Calculated properties

Crystal, Symmetry, System, Method, Remark, Result
GaN capped with SiO2 on its polar surfaces, -, O atom (bonded to 1 Si at 1.62 Å and 1 Ga at 1.82 Å with an angle of 125°; 2.7 Å from the defect's centre; 1.0 Å into the amorphous SiO2 from the interface at the Ga face (0001) of GaN) at an O vacancy (charge 0; 0.7 Å into the amorphous SiO2 from the interface at the Ga face (0001) of GaN) in a stack, HSE, one small model of the interface, "oxygen partial atomic charge (IAO scheme, ground state) -0.87 e"
HF2⁻ attack on a TaO(OH)2-OTaO(OH)2 cluster representing Ta2O5 with Ta–O bond rupture in aqueous medium, -, "4 further explicit waters, etchant at 1 mol/L, a path on which the metal first binds the new group", r2SCAN-D4/SMD//B3LYP-D4, "this method missed its lab check; includes the metal's uptake of water; the metal may hold too few waters; forms with a further bridge, which can be much lower, were left out", "ΔG of the reactant complex vs. separated reactants (25 °C) -102.0 kJ mol⁻¹; Gibbs energy of activation Δ‡G for TS1 measured from the isolated reactants (formation of the Ta-F bond, 25 °C) -70.6 kJ mol⁻¹; Gibbs free energy of the first intermediate (bond intact, new non-water ligand on the metal) relative to the separated reactants at 25 °C -134.2 kJ mol⁻¹; ΔG(IM2) relative to isolated reactants (bond unbroken, new metal-bound group other than H₂O, T = 25 °C) -155.7 kJ mol⁻¹; Gibbs free energy change at 25 °C from the separated reactants to the third transition state (2 H transfers) -117.4 kJ mol⁻¹; IM3 free energy (ΔG) measured from the separate reactants at 25 °C with a new group other than water attached to the metal before bond cleavage -136.2 kJ mol⁻¹"
Ga_As defect near the Al2O3/In0.5Ga0.5As(001) interface with cation termination, -, "2.6 Å into the In0.5Ga0.5As from interface 1, the upper cation-terminated (001) face of In0.5Ga0.5As against Al2O3, at a site bonded to 2 Ga + 2 In", HSE, one site in one model; its depth differs with its charge, "spin-only total magnetic moment of the supercell, charge state +2 0.00 μB; nearest-neighbour distance of the Ga atom (Ga–O), q = +2 1.919 angstrom; IAO charge on the gallium atom (q = +2) 0.51 e"
Mo((CH3)3CN)2Cl2 adsorbed on Mo(110) precovered with 6.8 Cl per nm², -, 1.75 nm² cell, r2SCAN+rVV10//rev-vdW-DF2, the same calculation in rev-vdW-DF2 missed its lab check on clean surfaces; a ligand has nearly left the adsorbed molecule, adsorption energy (negative values indicate binding) -2.38 eV
Ru(CH2CHCHCH2)(PhEt) adsorbed on Ru(0001) precovered with 7.5 CO per nm², -, "1.59 nm² cell, PhEt: ethylbenzene", rev-vdW-DF2, "this method missed its lab check on clean surfaces; an adsorbate's ring lies on the surface, and has nearly left its metal; an adsorbed state may be short-lived; a bond is so stretched that an adsorbate may be little more than its pieces", ΔE_ads relative to the clean surface (positive = weaker adsorption) 1.36 eV
zinc-blende InP, F-43m, "In on P's site, charge 0, spin 1, about C3v symmetry, nucleus: In with 3 P at 2.56 to 2.57 Å and 1 In at 2.65 Å, 2.65 Å from the atom with the most spin", HSE, -, N↑ − N↓ in the atom's Voronoi cell 0.003 electrons; site-projected net spin of s character (PAW sphere) -0.009 electrons; net p-electron spin within the atom's projector augmented-wave sphere -0.010 electrons; d-orbital spin population in the atom's PAW sphere 0.011 electrons
a-InGaZnO (In:Ga:Zn = 2:1:3), -, "O atom (bonded to 1 In and 2 Ga at 1.83 to 2.23 Å), defect-free, quenched sample 4", r2SCAN with semicore states, such values missed their lab check; a learned potential made the glass, ¹⁷O quadrupole coupling C_Q (eQV_zz/h) 3.99 MHz
aqueous-phase In–N bond scission by HF + H3O⁺ in the InN model cluster In(NH2)2(NH3)-NHIn(NH2)2(NH3), -, "3 further explicit waters, etchant at 1 mol/L, its parts already together, a path on which the metal first binds the new group", ωB97M-V/C-PCM//B3LYP-D4, "this method missed its lab check; the change with temperature is unreliable; the metal has fewer neighbors than in many solids, so may react far more easily than its film; the metal may hold too few waters; ωB97M-V's barriers on metals are below measured ones; forms with a further bridge, which can be much lower, were left out", log10 of the Eyring rate constant per bond (s⁻¹) at 80 °C and 1 M preassociated etchant 0.4